Computed values

[LDA] Mg2Pd4Sn3, slab cut parallel to the (001) plane, ~9 Å thick ({0001} of the parent hexagonal lattice), outermost Sn replaced by Pb: DOS within ~0.2 eV of EF = 0.411 states/eV per atom
[vdW-DF-C09] LiBaAlF6 (P312) (remark: doubtful): reciprocal of the direction-averaged inverse hole effective mass = 3.412 m₀
[optPBE-vdW] TiPd2 (I4/mmm): DOS within ~0.4 eV of EF = 0.667 states/eV per atom
[r2SCAN+rVV10] Mo2CrPtN (P4/mmm), point defect V_Cr⁰, 30-atom supercell (remark: doubtful): DOS within ~0.4 eV of EF = 0.735 states/eV per atom, spin polarization near EF = -2.95 %, net μ_spin per cell = 3.975 μ_B, maximum local spin moment = 2.358 μ_B
[optB88-vdW] (0 0 1)-oriented Rh5NiIn6 surface (P2/m), t_film = 20.5 Å: DOS within ~0.2 eV of EF = 0.458 states/eV per atom
[HSE06+D3(BJ)] HfPt3Se5Te3 (P3m1), point defect V_Te⁰ (site 2 of 3), 36-atom supercell: DOS within ~0.4 eV of EF = 0.286 states/eV per atom
[rev-vdW-DF2] PtSeS (P3m1): volume = 19.2 Å3/atom
[r2SCAN] Sr2Au3CuGa4 (C222), Hg substituting for Ga (site 1 of 3), 1 in 12: ΔE_sub = 0.46 eV